HSEsol predicts that CaV$_{2}$O$_{6}$ [C2/m] has a calculated electronic band gap of 4.2 eV.
RPBE gives NbVO$_{5}$ (010) [Cm] (7.4 Å thin film) a calculated electronic band gap of 1.9 eV.
GW (G0W0 from PBE) predicts that Al$_{2}$GaBAs$_{4}$ [P$\bar{4}$2m] has a calculated electronic band gap of 1.0 eV.
DFT-LDA gives a 2D form of rhombohedral Sb$_{2}$Te$_{3}$ [R$\bar{3}$m] (3-layer) a calculated electronic band gap of 0.3 eV. Experiment gives bulk Sb2Te3 (rhombohedral, R-3m) a band gap of 0.3 eV.
HSE06@PBE gives Y$_{2}$SiGeO$_{7}$ [Cm] a calculated electronic band gap of 6.3 eV.
r2SCANh predicts that InScAl$_{2}$O$_{6}$ [P2$_{1}$/c] has a calculated electronic band gap of 3.3 eV.
DFT (PBE) predicts that Sc$_{3}$InN$_{4}$ (010) [C2/m] (4.8 Å thin film) has a calculated electronic band gap of 0.0 eV.
HSE06@PBE predicts that a 2D form of InGa$_{5}$Te$_{5}$Se [Cm] (layer number N = 1) has a calculated electronic band gap of 1.9 eV.
HSE06 hybrid DFT predicts that the (11-20) surface of InAlO3 [R3c] (10.3 Å film) has a calculated electronic band gap of 3.4 eV.
DFT (PBE) gives zinc-blende BP (110) [F$\bar{4}$3m] (11.3 Å thin film) a calculated electronic band gap of 0.3 eV. Experiment gives bulk BP (zinc blende, F-43m) a band gap of 2.0 eV.
HSE06@PBE gives a sheet of AlB5N6 [Cm] (2 layers) a calculated electronic band gap of 4.1 eV.
HSE06@PBE gives a 2D form of 3R-MoS$_{2}$ (2-layer) a calculated electronic band gap of 1.8 eV.